Computed values

Co₆BSn₂ (Fm-3m) by DFT (r2SCAN) (remark: doubtful) -> DOS within ~0.2 eV of EF 0.632 states/eV per atom, spin polarization around the Fermi energy -49.54 %
CuMo₅Nb₆(001) (Immm), 20.2 Å thick film by DFT-PBEsol -> DOS within ~0.2 eV of EF 0.808 states/eV per atom
InSbTe₃ (P2/m) by r²SCAN+D3(BJ) -> DOS within ~0.2 eV of EF 0.322 states/eV per atom
Sn₈AgAu₆(10-11) (R-3), 13.1 Å thick film by DFT-PBEsol (remark: doubtful) -> DOS within ~0.2 eV of EF 0.393 states/eV per atom